r2SCAN run on BeZnS₂ [No. 115] finished: high-frequency dielectric constant ε_∞ (r2SCAN) = 5.20
PBE run on Au₃Cu [No. 221] finished: volumetric mass density = 16.40 g/cm^3, E_hull (compound itself excluded from the hull) = 3 meV per atom, cohesive energy of the solid = 3.19 eV per atom, N(E_F) = 0.29 per eV per atom
r2SCAN ΔSCF with a full core hole run on Cl–Si(O)–Si–Br dimers finished: Si 2p core-level shift of the right atom = 0.68 eV
PBEsol run on Si: the Si(001) surface with 1 Al and 3 N added, structure d2ca65 finished: E − E_initial = -0.98 eV
the study of adsorption in HSE06+D4 (starting from r2SCAN's structures) run on delafossite InCuO₂ (011̄2) [No. 166] finished: CO adsorption energy (HSE06+D4) = -0.38 eV
PBEsol energies in the five-frequency model run on lead in silver at −0.5 GPa and 415 °C (remark: positive pressure is hydrostatic tension) finished: activation energy for solute diffusion = 1.59 eV
r2SCAN run on PdLaAs [No. 194] finished: V/N = 22.4 Å³/atom
r2SCAN run on Hf₂Se (0001) [No. 194] finished: work function φ = 4.91 eV
r2SCAN run on LiGe₂N₃ [No. 12] finished: net magnetic moment μ = 0.00 Bohr magnetons per atom
r2SCAN+rVV10 run on Y₂O₅Se (001) [No. 11] finished: semilocal ionization energy = 6.36 eV, electron affinity χ from a semilocal functional = 1.84 eV
r2SCAN (on a learned potential's structures, which DFT didn't relax again where its forces were small, with any size correction from that potential's own relaxations) run on Ba3Te2O9 [P63/mmc], ion: Cu, by: interstitial, directions: 1 finished: Cu interstitial migration energy E_m = 1.29 eV
LDA (charged gate) run on 0.5% tensile-strained H/Si₄Ge₂/H film with an electron doping level of 4×10¹² cm⁻² finished: electric-field-induced change in E_g = -195 meV
PET-OMat corrected by r2SCAN+rVV10, by classical dynamics run on DyNa₂Cl₅ [No. 14], element: Na, temperature: 600, vacancies: 2 finished: base-10 logarithm of the sodium tracer diffusivity D* (or its upper bound) at 600 K and 2% vacancies on the Na sublattice, by MD using a DFT-corrected machine-learning potential = -5.38 cm²/s, base-10 logarithm of the partial ionic conductivity of sodium at 600 K with 2% of Na sites unoccupied (value or upper bound) = -0.57 log₁₀ of S/cm, Arrhenius barrier E_act for Na diffusion at a vacancy fraction of 2% on Na sites, by MD with a DFT-corrected force field = 0.34 eV
HSE06 run on Ba₂NaH₅ [No. 66] finished: calculated minimum direct band gap = 4.03 eV
r2SCAN run on TiPrGe [No. 129] (remark: 4f moments left out) finished: maximum local magnetic moment = 0.76 Bohr magnetons, absolute spin polarisation at the Fermi level = 10 %
PBE hop and exchange barriers with kinetic Monte Carlo run on Cu on Rh(100), at 350 K and 0.1 ML/s finished: atoms embedded in the seed layer by exchange = 0.0 %